Calculated properties

isolated Sc⁰–Ga⁰ atom pair, lowest-lying state found, measured from the free-atom dissociation limit by scalar-relativistic PBE0 (remark: not checked against measurements) => pair interaction energy at an interatomic distance of 1.1 Å 63.59 eV, pair interaction energy at an interatomic distance of 1.2 Å 41.51 eV, pair interaction energy at an interatomic distance of 1.3 Å 27.30 eV, pair interaction energy at an interatomic distance of 1.4 Å 18.13 eV, pair interaction energy at an interatomic distance of 1.5 Å 12.13 eV, pair interaction energy at an interatomic distance of 1.6 Å 8.154 eV
Nb (space group Im-3m), free-standing 0.75 nm diameter [111] nanowire, 7 atoms per repeat, 300 K, current along the wire, by projection on atomic spheres by r²SCAN (remark: magnetic here, unlike the bulk, perhaps spuriously) => ballistic conductance projected onto the under-coordinated atoms, normalised to the total 96.0 %
Si substituting for one Al atom at a depth of 4.0 Å in Al-terminated Al3Ti(110) by BEEF-vdW on rescaled rev-vdW-DF2 geometries (remark: the same calculation in rev-vdW-DF2 missed its lab check on pure metals) => formation energy of substitutional Si on the Al site (referenced to the elemental solids) -0.27 eV
the gas-phase reaction BH2(NMe2) → BH3 + MeN=CH2 by r²SCAN-D4//PBE0-D3(BJ) (remark: not checked against measurements) => ΔH(298 K) of reaction 266.4 kJ mol⁻¹
Si dangling bond (backed by three O) near the interface of SiO2 on Si(001) under 1.5% biaxial compression, within non-crystalline SiO2, 3.3 Å from interface no. 2 by HISS (remark: one site in one model; one charge is only metastable; the same calculation in HSE06 missed its lab check) => thermodynamic charge-state transition energy (0/-1) from the top of the silicon valence band 1.80 eV
monoclinic HfO2, interstitial Mn atom by DD-RSH-CAM (remark: a lower state may be missing; less sure for a partly filled d or f shell; a charge may not be stable; the carriers may be the host's own; this method missed its lab check) => (+4/+3) CTL above the VBM 0.14 eV, (+4/+3) CTL below the CBM 6.64 eV
third intermediate in the aqueous cleavage of the Si-N bond of Si(NHSiH3)2F-NHSiH3 (a cluster model of silicon nitride) by NH3, 3 further explicit waters, etchant at 1 mol/L, associative path; at this point: adduct by B3LYP-D4/C-PCM => length of the Si–N bond to the leaving group 2.025 Å, length of the new Si-O bond 1.785 Å, angle between the newly formed bond and the leaving-group bond 88 deg
single Ca atom on defective monolayer h-BN (free-standing, 4-atom vacancy: one N and its three first neighbours), where the adatom comes to rest by r²SCAN+rVV10 (remark: this method missed its lab check) => perpendicular distance from the mid-plane of the sheet 0.00 Å
NiAs-type BiPt (space group No. 194), r2SCAN-relaxed structure by r²SCAN => a-axis ρ₀λ figure of merit in the constant-mean-free-path approximation 9.01 ×10⁻¹⁶ Ω m², ρλ along the c axis at constant λ 12.4 ×10⁻¹⁶ Ω m², product of bulk resistivity and electron mean free path ρ_0λ (constant λ, conductivity averaged over directions) 9.92 ×10⁻¹⁶ Ω m²
neutral Si–O bond hydrolysis in Si(OH)3–OSi(OH)3 (SiO2 cluster model) in water, associative mechanism, in pure water, 4 extra water molecules treated explicitly by ωB97M-V/SMD//B3LYP-D4 (remark: this method missed its lab check) => reactant complex (RC) electronic energy relative to infinitely separated reactants -74.4 kJ mol⁻¹, ΔE_el(separated reactants → TS1, Si–O formation + 2 H transfers) -3.7 kJ mol⁻¹, electronic energy of the intermediate adduct with respect to the isolated reactants -6.8 kJ mol⁻¹, relative electronic energy of transition state 2 (Si-O scission and H transfer, separated reactants as zero) 0.3 kJ mol⁻¹, electronic energy of the product complex relative to the isolated reactants -56.1 kJ mol⁻¹
the reaction Al(CH3)3* + CuI* → Al(CH3)3I* + Cu* on Al-terminated θ-CuAl2(001) by harmonic transition-state theory on rev-vdW-DF2 (remark: this method missed its lab check on barriers; only an estimate, as no saddle converged; further bonds break past the saddle) => log10 of the forward reaction rate per site in s⁻¹ at unit coverages and 200 °C 4.0, log10 of the forward reaction rate per site in s⁻¹ at unit coverages and 300 °C 5.3, log10 of the forward reaction rate per site in s⁻¹ at unit coverages and 400 °C 6.2
Ru (space group No. 194), unsupported 1.07-nm-thick nanosheet with (0001) faces, made, 5 atomic planes, ordered array of 7.9 H adatoms per nm² on the upper surface, at 300 K, current flow in the [1-100] direction by RPBE on rescaled r²SCAN geometries (remark: not checked against measurements) => Sharvin conductance per unit width with E_F shifted by -0.2 eV 19.8 G₀/nm, Sharvin conductance per unit width with E_F shifted by -0.1 eV 21.4 G₀/nm, Sharvin conductance per unit width with E_F shifted by +0.1 eV 21.8 G₀/nm, Sharvin conductance per unit width with E_F shifted by +0.2 eV 21.8 G₀/nm